formula, case, functional, remark, mean bond length from Co to Cl [Å], mean bond length from Co to hydroxide [Å], number of hydrogen bonds donated to the outer waters, number of hydrogen bonds accepted from the outer waters
[CoCl5(OH)]³⁻ in aqueous solution, "octahedral, singlet", B3LYP-D4/C-PCM with 12 explicit outer waters, "a closed shell was kept, though an open one is lower; a species often fell apart among outer waters", 2.329, 1.909, 0.00, 10